Calculated properties

At the PW91 level, a neutral N-site vacancy (VN) in alpha-LiSiNO (32-atom cell) shows a total spin moment ms of the cell of 0.999 Bohr magnetons and a maximum spin magnetic moment on a single atom of 0.160 Bohr magnetons. According to r2SCAN+D3(BJ), I at the Te position (ITe) in trigonal ordered HfSSe0.5Te0.5 in P3m1 (1 in 4) has a unit-cell parameter a of 3.731 Å, a lattice parameter c of 12.44 Å, a mean dopant-site bond length (CN = 3) of 2.933 Å and a change in cell volume per atom of -0.348 %. According to PBEsol, the (10-10) surface of trigonal ordered ScIn0.5Ga0.5O3 in P-3m1 (8.7 Å film) has a surface energy of 0.91 J/m². At the PBE level, the (1 0 0) surface of tetragonal ordered Si1.5Ge0.5C in I-4m2 (9.8 Å film) (remark: doubtful: it includes the strain energy of another functional's geometry) shows a surface energy of 0.97 J/m². According to PBE+D3(BJ), a sheet of ZnPS3 in C2/m (3 layers) has an electron effective mass of 0.24 m0. At the rVV10 level, tetragonal ordered Hf0.5Zr0.5N in P4/mmm shows a DOS within ~0.2 eV of EF of 0.311 states/eV per atom and a mean carrier speed at the Fermi energy of 9.989 10⁵ m/s. At the GFN1-xTB (tight binding) level, orthorhombic ordered Pb3ZnSe1.5Te2.5 in Amm2 shows a volume of 27.4 Å³ per atom. At the PBE+D3(BJ) level, a sheet of monoclinic W2MoS3Se3 in Cm (1 layer) (remark: doubtful) shows an E_vac − E_CBM of 3.58 eV. According to LDA, the (0 1 0) surface of orthorhombic titanium selenide (Ti9Se2) in Pbam (23.0 Å film) has a DOS within ~0.2 eV of EF of 1.225 states/eV per atom. According to PBE+D3(BJ), InSbSeTe2 in R3m has a unit-cell parameter a of 4.189 Å and a lattice parameter c of 28.74 Å. According to PBE, the (11-20) surface of rhombohedral WSiC2 in R3m (6.2 Å film) has a surface energy of 1.93 J/m². At the PBE level, zinc-blende CdTe in F-43m shows a theoretical largest energy gap near the Fermi level of 0.748 eV and a theoretical HOMO-LUMO energy gap ΔEHL of 0.748 eV. In the lab, CdTe (F-43m) shows a band gap of 1.45 eV (cubic). According to PBE, tetragonal NbAsO5 in P4/nmm (remark: doubtful) has a theoretical bandgap of 3.18 eV. According to r²SCAN, the (010) surface of LaCu2InO4 in C2/m (7.3 Å film) has a surface energy of 0.70 J/m². At the PET-OMat-S (machine-learned potential) level, the (11-20) surface of trigonal calcium zinc antimonide (CaZn2Sb2) in P-3m1 (4.4 Å film) shows a surface energy of 0.37 J/m². According to r2SCAN+D3(BJ), a sheet of gamma-GaSe (1 layer) (remark: doubtful: it includes the strain energy of another functional's geometry) has a formation energy per atom of -0.64 eV per atom.